Calculated properties

When the reaction C6H4N3* + H* → benzotriazole at a full inhibitor layer of benzotriazole (bound by benzotriazole + OH* → C6H4N3* + H2O; 2.1 per nm²) on non-crystalline SiO₂ with 4.1 surface OH groups per square nanometer (simulation cell cross-section 1.45 nm²) is calculated with transition-state theory on HSE06-D3(BJ)//r²SCAN+rVV10 (remark: r2SCAN+rVV10 missed its lab check on layers' densities and losses; one patch of a glass that a learned potential made; the saddle covers only part of the step; the slab has a lower form), the log10 of the net rate per site in s⁻¹, ignoring competing reactions (150 °C) is -15.7, the log10 of the net rate per site in s⁻¹, ignoring competing reactions (250 °C) is -9.3, the log10 of the net rate per site in s⁻¹, ignoring competing reactions (350 °C) is -4.9 and the log10 of the net rate per site in s⁻¹, ignoring competing reactions (450 °C) is -1.8.